Simulation summary

PBE+D3(BJ) predicts that SiC [P3m1] has a hole mass (harmonic mean over directions) of 0.569 m_e. Measurements on SiC (4H, P63mc) find a hole mass of 1 m_e (density-of-states). DFT (PBE) gives Mg3Zn4O7 [R3m] (+2% (11-20) biaxial strain) a lattice constant a of 3.305 Å, a lattice constant c of 57.05 Å, a density of 4.197 g/cm³, a mean distance to the nearest neighbour of 2.011 Å, a shortest distance from Zn to its first shell of neighbours of 2.015 Å and a longest distance from Zn to its first shell of neighbours of 2.031 Å.